First-principles data

We ran DFT (PBEsol) on CCuNSe in R3m (constrained to the CuCNS lattice) and found that its computed band gap is 1.6 eV.
We ran r²SCAN+rVV10+SOC on Cu3O2Tl in P2 (remark: doubtful: the gap is so narrow that the bands may be crossed or inverted) and found that its computed band gap is 0.0 eV.
When AgInTe2 in R-3m is calculated with DFT-LDA, the computed band gap is 0.0 eV. As measured, AgInTe2 (chalcopyrite, I-42d) has a band gap of 0.95 eV (thermal gap at 0 K).
When LiAgTe in F-43m is calculated with HSE06 hybrid DFT, the computed band gap is 0.9 eV.